| formula | symmetry | system | method | result |
|---|---|---|---|---|
| MnAg$_2$Cl$_6$ | R-3, rhombohedral | - | r²SCAN+U+rVV10 | ab-plane effective electron mass 1.8 m₀; electron mass parallel to the c-axis 1.5 m₀ |
| Ca2PtSi2 | C2/m | - | r²SCAN | volume per atom 20.8 A^3/atom |
| SnGa$_2$In$_3$Ba$_5$ | P-6m2, hexagonal | Sn-119 Moessbauer spectrometry | r²SCAN | isomeric shift of Sn referred to CaSnO$_3$ or SnO$_2$ 1.97 mm/s; Mössbauer quadrupole splitting of tin 0.15 mm/s; V$_{zz}$ at the Sn nucleus -1.83 ×10²¹ V/m²; asymmetry parameter η of the Sn EFG tensor 0.00 |
| Ga$_4$Cu$_3$Sr$_2$Ge | P-4m2, tetragonal | - | r²SCAN | PDOS(E$_F$) of strontium 4d orbitals per eV per atom of Sr 0.43; PDOS(E$_F$) of copper 3d orbitals per eV per atom of Cu 0.11; PDOS(E$_F$) of gallium 4s orbitals per eV per atom of Ga 0.050; PDOS(E$_F$) of gallium 4p orbitals per eV per atom of Ga 0.45; PDOS(E$_F$) of germanium 4s orbitals per eV per atom of Ge 0.048; PDOS(E$_F$) of germanium 4p orbitals per eV per atom of Ge 0.22 |
| Sc$_8$C$_3$NS$_3$ | R-3m, rhombohedral | - | r²SCAN | ρλ product along the least favorable axis 40.2 ×10⁻¹⁶ Ω m² |
| Ga$_2$Ir$_7$Sr$_3$ | R-3m, rhombohedral | - | r²SCAN | free-carrier plasma energy without interband screening 2.26 eV; unscreened plasma energy (minimum over polarisation directions) 1.54 eV; energy of the lowest-lying plasmon 13.02 eV; plasmonic quality factor −ε$_1$/ε$_2$ at 633 nm 0.58; absorptance averaged over the solar spectrum in the opaque limit 35 %; fraction of daylight transmitted by a 10-nm-thick film 20 % |
| Fe$_2$O$_4$B | Pmc2$_1$, orthorhombic | - | r²SCAN+U | crystallographic density D$_x$ 4.49 g/cm^3 |
| Sn$_3$Ni$_2$Sc | I4/mmm, tetragonal | - | r²SCAN | Sn 5p orbital occupancy per atom 2.9; E$_F$-referenced center of mass of the occupied Sn 5p partial DOS -3.32 eV |
| YGdPI$_2$ | P3m1, trigonal | - | r²SCAN+rVV10 | volume per atom 30.9 A^3/atom |
| C11H6ClO3P | P-1 | - | r²SCAN+rVV10 | C 2p orbital occupancy per atom 2.7; carbon 2p band centre (filled states only, valence band top at zero) -4.78 eV; H 1s orbital occupancy per atom 0.7; hydrogen 1s band centre (filled states only, valence band top at zero) -5.57 eV; P 3p orbital occupancy per atom 1.9; phosphorus 3p band centre (filled states only, valence band top at zero) -4.44 eV |
| Hf4Ni2Ga5 | P2/m | - | r²SCAN | free-carrier plasma energy without interband screening 3.79 eV; unscreened plasma energy (minimum over polarisation directions) 3.02 eV; energy of the lowest-lying plasmon 16.48 eV; absorptance averaged over the solar spectrum in the opaque limit 43 %; fraction of daylight transmitted by a 10-nm-thick film 21 %; hyperbolic bandwidth 0.00 eV |
| Sn$_2$Ba$_6$OS | Fm-3m, cubic | - | r²SCAN+rVV10 | E$_f$ -1.47 eV per atom |
| NiTi2O2(PO4)2 | P21/c | - | r²SCAN+U | E$_f$ -2.71 eV per atom |
| Cu2PtGa | P4/mmm | - | r²SCAN | PDOS(E$_F$) of copper 3d orbitals per eV per atom of Cu 0.17; PDOS(E$_F$) of platinum 5d orbitals per eV per atom of Pt 0.40; PDOS(E$_F$) of gallium 4s orbitals per eV per atom of Ga 0.060; PDOS(E$_F$) of gallium 4p orbitals per eV per atom of Ga 0.56 |
| RbSrCl3 | Pnma | - | r²SCAN+rVV10 | E$_f$ -2.66 eV per atom |
| AuRh$_2$Sc$_3$ | P4/mmm, tetragonal | - | r²SCAN | wavelength of the dip in reflectivity 430 nm; reflectivity at the bottom of the spectral dip 28 % |